Relaxed structures from a DFT study of SiH4 adsorbed on Si-terminated NiSi2(111) precovered with 15.6 Si per nm²

They can include metastable forms and reference structures, such as a clean host or a free molecule. Learned potentials proposed many of the starting structures, and made any amorphous part.

A slab (H4Ni36Si91), relaxed in rev-vdW-DF2 with the first 54 atoms held:
131
Lattice="11.5344 0 0 -5.7672 9.9891 0 0 0 32.5" pbc="T T F"
Si 0 2.22 6
Si 3.845 2.22 6
Si 7.69 2.22 6
Si -1.922 5.55 6
Si 1.922 5.55 6
Si 5.767 5.55 6
Si -3.845 8.879 6
Si 0 8.879 6
Si 3.845 8.879 6
Ni 1.922 1.11 6.785
Ni 5.767 1.11 6.785
Ni 9.612 1.11 6.785
Ni 0 4.44 6.785
Ni 3.845 4.44 6.785
Ni 7.69 4.44 6.785
Ni -1.922 7.769 6.785
Ni 1.922 7.769 6.785
Ni 5.767 7.769 6.785
Si 0 0 7.57
Si 3.845 0 7.57
Si 7.69 0 7.57
Si -1.922 3.33 7.57
Si 1.922 3.33 7.57
Si 5.767 3.33 7.57
Si -3.845 6.659 7.57
Si 0 6.659 7.57
Si 3.845 6.659 7.57
Si 1.922 1.11 9.139
Si 5.767 1.11 9.139
Si 9.612 1.11 9.139
Si 0 4.44 9.139
Si 3.845 4.44 9.139
Si 7.69 4.44 9.139
Si -1.922 7.769 9.139
Si 1.922 7.769 9.139
Si 5.767 7.769 9.139
Ni 0 0 9.924
Ni 3.845 0 9.924
Ni 7.69 0 9.924
Ni -1.922 3.33 9.924
Ni 1.922 3.33 9.924
Ni 5.767 3.33 9.924
Ni -3.845 6.659 9.924
Ni 0 6.659 9.924
Ni 3.845 6.659 9.924
Si 0 2.22 10.709
Si 3.845 2.22 10.709
Si 7.69 2.22 10.709
Si -1.922 5.55 10.709
Si 1.922 5.55 10.709
Si 5.767 5.55 10.709
Si -3.845 8.879 10.709
Si 0 8.879 10.709
Si 3.845 8.879 10.709
Si -1.899 3.316 12.278
Si 1.946 3.316 12.276
Si 5.79 3.316 12.279
Si -3.822 6.646 12.278
Si 0.023 6.646 12.276
Si 3.868 6.646 12.277
Si -5.744 9.976 12.277
Si -1.899 9.976 12.278
Si 1.945 9.976 12.279
Ni 0.023 2.208 13.066
Ni 3.868 2.207 13.068
Ni 7.712 2.207 13.07
Ni -1.898 5.537 13.065
Ni 1.944 5.536 13.063
Ni 5.79 5.536 13.067
Ni -3.822 8.866 13.067
Ni 0.023 8.865 13.067
Ni 3.867 8.866 13.067
Si 1.945 1.097 13.863
Si 5.79 1.095 13.862
Si 9.637 1.097 13.862
Si 0.024 4.427 13.864
Si 3.866 4.427 13.861
Si 7.714 4.428 13.861
Si -1.9 7.755 13.863
Si 1.946 7.754 13.862
Si 5.79 7.756 13.863
Si 0.04 2.198 15.417
Si 3.884 2.197 15.42
Si 7.73 2.197 15.422
Si -1.881 5.527 15.416
Si 1.961 5.526 15.414
Si 5.807 5.527 15.419
Si -3.805 8.857 15.419
Si 0.04 8.854 15.419
Si 3.884 8.856 15.418
Ni 1.969 1.084 16.225
Ni 5.814 1.079 16.224
Ni 9.66 1.083 16.223
Ni 0.048 4.413 16.226
Ni 3.889 4.414 16.222
Ni 7.74 4.415 16.221
Ni -1.875 7.741 16.225
Ni 1.969 7.739 16.223
Ni 5.813 7.742 16.226
Si -1.877 3.305 16.968
Si 1.965 3.305 16.971
Si 5.811 3.305 16.956
Si -3.802 6.636 16.97
Si 0.043 6.634 16.971
Si 3.888 6.635 16.97
Si -5.724 9.964 16.971
Si -1.881 9.963 16.969
Si 1.968 9.962 16.964
Si 1.87 1.143 18.638
Si 5.714 1.134 18.636
Si 9.568 1.141 18.636
Si -0.047 4.471 18.639
Si 3.78 4.478 18.635
Si 7.649 4.477 18.635
Si -1.971 7.795 18.639
Si 1.872 7.79 18.635
Si 5.717 7.798 18.638
Si 5.716 3.366 19.545
Si 3.794 0.025 19.585
Si 7.648 0.022 19.571
Si 11.489 0.027 19.595
Si 1.874 3.357 19.601
Si 9.57 3.358 19.588
Si -0.046 6.686 19.599
Si 3.798 6.69 19.599
Si 7.643 6.69 19.597
H 5.691 1.149 22.175
H 7.67 2.55 22.387
Si 6.372 2.174 23.02
H 5.504 3.38 23.133
H 6.625 1.606 24.376

A slab (H4Ni36Si91), relaxed in rev-vdW-DF2 with the first 54 atoms held:
131
Lattice="11.5344 0 0 -5.7672 9.9891 0 0 0 32.5" pbc="T T F"
Si 0 2.22 6
Si 3.845 2.22 6
Si 7.69 2.22 6
Si -1.922 5.55 6
Si 1.922 5.55 6
Si 5.767 5.55 6
Si -3.845 8.879 6
Si 0 8.879 6
Si 3.845 8.879 6
Ni 1.922 1.11 6.785
Ni 5.767 1.11 6.785
Ni 9.612 1.11 6.785
Ni 0 4.44 6.785
Ni 3.845 4.44 6.785
Ni 7.69 4.44 6.785
Ni -1.922 7.769 6.785
Ni 1.922 7.769 6.785
Ni 5.767 7.769 6.785
Si 0 0 7.57
Si 3.845 0 7.57
Si 7.69 0 7.57
Si -1.922 3.33 7.57
Si 1.922 3.33 7.57
Si 5.767 3.33 7.57
Si -3.845 6.659 7.57
Si 0 6.659 7.57
Si 3.845 6.659 7.57
Si 1.922 1.11 9.139
Si 5.767 1.11 9.139
Si 9.612 1.11 9.139
Si 0 4.44 9.139
Si 3.845 4.44 9.139
Si 7.69 4.44 9.139
Si -1.922 7.769 9.139
Si 1.922 7.769 9.139
Si 5.767 7.769 9.139
Ni 0 0 9.924
Ni 3.845 0 9.924
Ni 7.69 0 9.924
Ni -1.922 3.33 9.924
Ni 1.922 3.33 9.924
Ni 5.767 3.33 9.924
Ni -3.845 6.659 9.924
Ni 0 6.659 9.924
Ni 3.845 6.659 9.924
Si 0 2.22 10.709
Si 3.845 2.22 10.709
Si 7.69 2.22 10.709
Si -1.922 5.55 10.709
Si 1.922 5.55 10.709
Si 5.767 5.55 10.709
Si -3.845 8.879 10.709
Si 0 8.879 10.709
Si 3.845 8.879 10.709
Si -1.9 3.317 12.277
Si 1.946 3.316 12.278
Si 5.79 3.316 12.279
Si -3.822 6.646 12.278
Si 0.023 6.646 12.276
Si 3.868 6.646 12.279
Si -5.744 9.976 12.278
Si -1.899 9.976 12.276
Si 1.945 9.976 12.277
Ni 0.023 2.207 13.067
Ni 3.867 2.206 13.067
Ni 7.712 2.207 13.067
Ni -1.899 5.538 13.065
Ni 1.945 5.537 13.068
Ni 5.79 5.536 13.07
Ni -3.821 8.866 13.065
Ni 0.022 8.866 13.063
Ni 3.867 8.866 13.067
Si 1.945 1.096 13.863
Si 5.79 1.095 13.862
Si 9.635 1.097 13.863
Si 0.022 4.426 13.863
Si 3.867 4.425 13.862
Si 7.714 4.426 13.862
Si -1.899 7.756 13.864
Si 1.944 7.757 13.861
Si 5.792 7.757 13.861
Si 0.039 2.197 15.419
Si 3.884 2.195 15.419
Si 7.729 2.197 15.418
Si -1.882 5.528 15.416
Si 1.962 5.527 15.42
Si 5.807 5.527 15.422
Si -3.803 8.856 15.416
Si 0.039 8.856 15.414
Si 3.884 8.857 15.419
Ni 1.969 1.081 16.225
Ni 5.814 1.079 16.223
Ni 9.658 1.083 16.226
Ni 0.046 4.413 16.225
Ni 3.891 4.409 16.224
Ni 7.738 4.413 16.223
Ni -1.874 7.743 16.226
Ni 1.967 7.744 16.222
Ni 5.817 7.744 16.222
Si -1.879 3.305 16.97
Si 1.964 3.303 16.968
Si 5.813 3.302 16.963
Si -3.8 6.635 16.968
Si 0.043 6.635 16.971
Si 3.889 6.635 16.957
Si -5.725 9.966 16.97
Si -1.88 9.964 16.971
Si 1.966 9.965 16.97
Si 1.874 1.135 18.638
Si 5.716 1.13 18.635
Si 9.561 1.14 18.639
Si -0.054 4.473 18.638
Si 3.791 4.466 18.636
Si 7.645 4.472 18.636
Si -1.97 7.801 18.639
Si 1.858 7.808 18.635
Si 5.726 7.807 18.635
Si 3.793 6.697 19.549
Si 3.799 0.027 19.6
Si 7.642 0.031 19.599
Si 11.488 0.031 19.596
Si 1.871 3.355 19.583
Si 5.725 3.352 19.567
Si 9.566 3.357 19.595
Si -0.049 6.688 19.601
Si 7.647 6.689 19.588
H 3.773 4.436 22.151
H 5.752 5.837 22.373
Si 4.461 5.446 23.01
H 3.591 6.647 23.156
H 4.728 4.851 24.352

A slab (H4Ni36Si91), relaxed in rev-vdW-DF2 with the first 54 atoms held:
131
Lattice="11.5344 0 0 -5.7672 9.9891 0 0 0 32.5" pbc="T T F"
Si 0 2.22 6
Si 3.845 2.22 6
Si 7.69 2.22 6
Si -1.922 5.55 6
Si 1.922 5.55 6
Si 5.767 5.55 6
Si -3.845 8.879 6
Si 0 8.879 6
Si 3.845 8.879 6
Ni 1.922 1.11 6.785
Ni 5.767 1.11 6.785
Ni 9.612 1.11 6.785
Ni 0 4.44 6.785
Ni 3.845 4.44 6.785
Ni 7.69 4.44 6.785
Ni -1.922 7.769 6.785
Ni 1.922 7.769 6.785
Ni 5.767 7.769 6.785
Si 0 0 7.57
Si 3.845 0 7.57
Si 7.69 0 7.57
Si -1.922 3.33 7.57
Si 1.922 3.33 7.57
Si 5.767 3.33 7.57
Si -3.845 6.659 7.57
Si 0 6.659 7.57
Si 3.845 6.659 7.57
Si 1.922 1.11 9.139
Si 5.767 1.11 9.139
Si 9.612 1.11 9.139
Si 0 4.44 9.139
Si 3.845 4.44 9.139
Si 7.69 4.44 9.139
Si -1.922 7.769 9.139
Si 1.922 7.769 9.139
Si 5.767 7.769 9.139
Ni 0 0 9.924
Ni 3.845 0 9.924
Ni 7.69 0 9.924
Ni -1.922 3.33 9.924
Ni 1.922 3.33 9.924
Ni 5.767 3.33 9.924
Ni -3.845 6.659 9.924
Ni 0 6.659 9.924
Ni 3.845 6.659 9.924
Si 0 2.22 10.709
Si 3.845 2.22 10.709
Si 7.69 2.22 10.709
Si -1.922 5.55 10.709
Si 1.922 5.55 10.709
Si 5.767 5.55 10.709
Si -3.845 8.879 10.709
Si 0 8.879 10.709
Si 3.845 8.879 10.709
Si -1.9 3.317 12.278
Si 1.946 3.316 12.277
Si 5.79 3.316 12.279
Si -3.822 6.646 12.278
Si 0.023 6.646 12.276
Si 3.868 6.646 12.277
Si -5.745 9.976 12.277
Si -1.899 9.976 12.278
Si 1.945 9.976 12.279
Ni 0.023 2.208 13.065
Ni 3.867 2.207 13.068
Ni 7.712 2.207 13.07
Ni -1.898 5.537 13.065
Ni 1.944 5.537 13.063
Ni 5.789 5.536 13.067
Ni -3.822 8.866 13.067
Ni 0.022 8.865 13.067
Ni 3.867 8.866 13.067
Si 1.944 1.097 13.863
Si 5.79 1.095 13.862
Si 9.636 1.097 13.862
Si 0.024 4.427 13.864
Si 3.866 4.428 13.861
Si 7.714 4.428 13.861
Si -1.9 7.755 13.863
Si 1.945 7.755 13.862
Si 5.79 7.756 13.863
Si 0.04 2.198 15.416
Si 3.884 2.197 15.42
Si 7.729 2.197 15.422
Si -1.881 5.527 15.416
Si 1.961 5.527 15.414
Si 5.807 5.527 15.419
Si -3.806 8.857 15.419
Si 0.039 8.854 15.419
Si 3.884 8.857 15.418
Ni 1.968 1.084 16.225
Ni 5.814 1.079 16.224
Ni 9.66 1.084 16.223
Ni 0.048 4.413 16.227
Ni 3.888 4.415 16.222
Ni 7.74 4.415 16.221
Ni -1.876 7.741 16.225
Ni 1.969 7.74 16.224
Ni 5.813 7.743 16.226
Si -1.878 3.306 16.969
Si 1.965 3.305 16.971
Si 5.811 3.305 16.954
Si -3.803 6.636 16.97
Si 0.042 6.634 16.972
Si 3.888 6.635 16.97
Si -5.725 9.964 16.971
Si -1.882 9.963 16.968
Si 1.967 9.962 16.965
Si 1.868 1.143 18.638
Si 5.714 1.134 18.635
Si 9.566 1.142 18.636
Si -0.048 4.471 18.639
Si 3.778 4.479 18.635
Si 7.649 4.478 18.634
Si -1.971 7.795 18.638
Si 1.871 7.791 18.636
Si 5.716 7.799 18.638
Si 5.716 3.367 19.541
Si 3.793 0.025 19.583
Si 7.647 0.023 19.572
Si 11.488 0.028 19.596
Si 1.872 3.358 19.601
Si 9.569 3.359 19.59
Si -0.047 6.687 19.599
Si 3.797 6.691 19.599
Si 7.643 6.69 19.597
H 5.668 1.137 22.16
H 7.611 2.583 22.405
Si 6.308 2.184 23.012
H 5.411 3.372 23.095
H 6.541 1.632 24.377

A slab (H4Ni36Si91), relaxed in rev-vdW-DF2 with the first 54 atoms held:
131
Lattice="11.5344 0 0 -5.7672 9.9891 0 0 0 32.5" pbc="T T F"
Si 0 2.22 6
Si 3.845 2.22 6
Si 7.69 2.22 6
Si -1.922 5.55 6
Si 1.922 5.55 6
Si 5.767 5.55 6
Si -3.845 8.879 6
Si 0 8.879 6
Si 3.845 8.879 6
Ni 1.922 1.11 6.785
Ni 5.767 1.11 6.785
Ni 9.612 1.11 6.785
Ni 0 4.44 6.785
Ni 3.845 4.44 6.785
Ni 7.69 4.44 6.785
Ni -1.922 7.769 6.785
Ni 1.922 7.769 6.785
Ni 5.767 7.769 6.785
Si 0 0 7.57
Si 3.845 0 7.57
Si 7.69 0 7.57
Si -1.922 3.33 7.57
Si 1.922 3.33 7.57
Si 5.767 3.33 7.57
Si -3.845 6.659 7.57
Si 0 6.659 7.57
Si 3.845 6.659 7.57
Si 1.922 1.11 9.139
Si 5.767 1.11 9.139
Si 9.612 1.11 9.139
Si 0 4.44 9.139
Si 3.845 4.44 9.139
Si 7.69 4.44 9.139
Si -1.922 7.769 9.139
Si 1.922 7.769 9.139
Si 5.767 7.769 9.139
Ni 0 0 9.924
Ni 3.845 0 9.924
Ni 7.69 0 9.924
Ni -1.922 3.33 9.924
Ni 1.922 3.33 9.924
Ni 5.767 3.33 9.924
Ni -3.845 6.659 9.924
Ni 0 6.659 9.924
Ni 3.845 6.659 9.924
Si 0 2.22 10.709
Si 3.845 2.22 10.709
Si 7.69 2.22 10.709
Si -1.922 5.55 10.709
Si 1.922 5.55 10.709
Si 5.767 5.55 10.709
Si -3.845 8.879 10.709
Si 0 8.879 10.709
Si 3.845 8.879 10.709
Si -1.899 3.316 12.276
Si 1.946 3.316 12.279
Si 5.79 3.317 12.278
Si -3.822 6.646 12.276
Si 0.023 6.646 12.277
Si 3.868 6.646 12.278
Si -5.744 9.976 12.278
Si -1.9 9.976 12.279
Si 1.945 9.976 12.277
Ni 0.023 2.207 13.068
Ni 3.867 2.207 13.07
Ni 7.713 2.208 13.066
Ni -1.901 5.536 13.063
Ni 1.945 5.536 13.067
Ni 5.791 5.537 13.065
Ni -3.822 8.865 13.067
Ni 0.022 8.866 13.067
Ni 3.868 8.866 13.067
Si 1.945 1.095 13.862
Si 5.792 1.097 13.862
Si 9.634 1.097 13.863
Si 0.021 4.427 13.861
Si 3.869 4.428 13.861
Si 7.713 4.427 13.863
Si -1.899 7.754 13.862
Si 1.945 7.756 13.863
Si 5.79 7.755 13.863
Si 0.039 2.197 15.42
Si 3.885 2.197 15.422
Si 7.73 2.198 15.416
Si -1.883 5.526 15.414
Si 1.962 5.527 15.419
Si 5.809 5.527 15.416
Si -3.805 8.854 15.419
Si 0.039 8.856 15.418
Si 3.884 8.857 15.419
Ni 1.969 1.079 16.224
Ni 5.816 1.084 16.223
Ni 9.658 1.084 16.225
Ni 0.044 4.414 16.222
Ni 3.895 4.415 16.222
Ni 7.738 4.413 16.226
Ni -1.875 7.739 16.223
Ni 1.968 7.742 16.226
Ni 5.814 7.741 16.225
Si -1.88 3.305 16.971
Si 1.966 3.305 16.956
Si 5.812 3.306 16.968
Si -3.802 6.634 16.971
Si 0.043 6.635 16.97
Si 3.887 6.636 16.97
Si -5.726 9.963 16.968
Si -1.877 9.962 16.964
Si 1.966 9.964 16.971
Si 1.869 1.135 18.636
Si 5.723 1.141 18.636
Si 9.559 1.143 18.638
Si -0.065 4.478 18.635
Si 3.803 4.477 18.635
Si 7.642 4.471 18.639
Si -1.973 7.79 18.635
Si 1.871 7.799 18.638
Si 5.719 7.795 18.639
Si 1.871 3.366 19.546
Si 3.803 0.022 19.569
Si 7.644 0.027 19.595
Si 11.484 0.025 19.585
Si 5.724 3.359 19.588
Si 9.563 3.357 19.601
Si -0.047 6.69 19.599
Si 3.798 6.69 19.597
Si 7.643 6.686 19.599
H 1.852 1.132 22.174
H 3.833 2.532 22.378
Si 2.538 2.156 23.017
H 1.671 3.363 23.135
H 2.797 1.587 24.371

A slab (H4Ni36Si91), relaxed in rev-vdW-DF2 with the first 54 atoms held:
131
Lattice="11.5344 0 0 -5.7672 9.9891 0 0 0 32.5" pbc="T T F"
Si 0 2.22 6
Si 3.845 2.22 6
Si 7.69 2.22 6
Si -1.922 5.55 6
Si 1.922 5.55 6
Si 5.767 5.55 6
Si -3.845 8.879 6
Si 0 8.879 6
Si 3.845 8.879 6
Ni 1.922 1.11 6.785
Ni 5.767 1.11 6.785
Ni 9.612 1.11 6.785
Ni 0 4.44 6.785
Ni 3.845 4.44 6.785
Ni 7.69 4.44 6.785
Ni -1.922 7.769 6.785
Ni 1.922 7.769 6.785
Ni 5.767 7.769 6.785
Si 0 0 7.57
Si 3.845 0 7.57
Si 7.69 0 7.57
Si -1.922 3.33 7.57
Si 1.922 3.33 7.57
Si 5.767 3.33 7.57
Si -3.845 6.659 7.57
Si 0 6.659 7.57
Si 3.845 6.659 7.57
Si 1.922 1.11 9.139
Si 5.767 1.11 9.139
Si 9.612 1.11 9.139
Si 0 4.44 9.139
Si 3.845 4.44 9.139
Si 7.69 4.44 9.139
Si -1.922 7.769 9.139
Si 1.922 7.769 9.139
Si 5.767 7.769 9.139
Ni 0 0 9.924
Ni 3.845 0 9.924
Ni 7.69 0 9.924
Ni -1.922 3.33 9.924
Ni 1.922 3.33 9.924
Ni 5.767 3.33 9.924
Ni -3.845 6.659 9.924
Ni 0 6.659 9.924
Ni 3.845 6.659 9.924
Si 0 2.22 10.709
Si 3.845 2.22 10.709
Si 7.69 2.22 10.709
Si -1.922 5.55 10.709
Si 1.922 5.55 10.709
Si 5.767 5.55 10.709
Si -3.845 8.879 10.709
Si 0 8.879 10.709
Si 3.845 8.879 10.709
Si -1.899 3.316 12.276
Si 1.946 3.316 12.276
Si 5.79 3.316 12.278
Si -3.822 6.646 12.278
Si 0.023 6.646 12.278
Si 3.868 6.646 12.277
Si -5.744 9.976 12.277
Si -1.899 9.976 12.279
Si 1.945 9.976 12.279
Ni 0.022 2.208 13.063
Ni 3.867 2.207 13.068
Ni 7.713 2.207 13.067
Ni -1.899 5.535 13.065
Ni 1.944 5.535 13.065
Ni 5.79 5.536 13.067
Ni -3.822 8.866 13.067
Ni 0.023 8.866 13.07
Ni 3.867 8.867 13.067
Si 1.944 1.097 13.861
Si 5.791 1.098 13.862
Si 9.636 1.097 13.862
Si 0.023 4.425 13.864
Si 3.867 4.427 13.863
Si 7.713 4.427 13.863
Si -1.9 7.754 13.861
Si 1.946 7.755 13.862
Si 5.79 7.756 13.863
Si 0.04 2.198 15.414
Si 3.885 2.197 15.42
Si 7.731 2.198 15.419
Si -1.882 5.525 15.416
Si 1.961 5.526 15.416
Si 5.807 5.527 15.419
Si -3.805 8.856 15.419
Si 0.04 8.856 15.422
Si 3.884 8.857 15.418
Ni 1.967 1.084 16.222
Ni 5.817 1.085 16.224
Ni 9.662 1.084 16.223
Ni 0.047 4.411 16.226
Ni 3.89 4.413 16.225
Ni 7.738 4.413 16.225
Ni -1.875 7.739 16.222
Ni 1.969 7.74 16.223
Ni 5.813 7.743 16.226
Si -1.879 3.305 16.971
Si 1.965 3.305 16.971
Si 5.811 3.307 16.968
Si -3.803 6.634 16.97
Si 0.044 6.632 16.969
Si 3.888 6.634 16.971
Si -5.724 9.964 16.97
Si -1.879 9.963 16.956
Si 1.969 9.963 16.964
Si 1.857 1.147 18.635
Si 5.719 1.144 18.636
Si 9.568 1.144 18.635
Si -0.051 4.465 18.639
Si 3.789 4.469 18.638
Si 7.643 4.469 18.639
Si -1.976 7.786 18.635
Si 1.873 7.792 18.636
Si 5.716 7.798 18.638
Si 3.787 0.026 19.547
Si 7.65 0.026 19.568
Si 11.484 0.026 19.599
Si 1.874 3.358 19.601
Si 5.72 3.362 19.583
Si 9.565 3.356 19.599
Si -0.046 6.682 19.589
Si 3.798 6.685 19.595
Si 7.64 6.684 19.597
H 5.723 1.2 22.158
H -0.263 8.777 22.389
Si 5.185 0.103 23.016
H 3.707 0.251 23.142
H 5.816 0.178 24.365
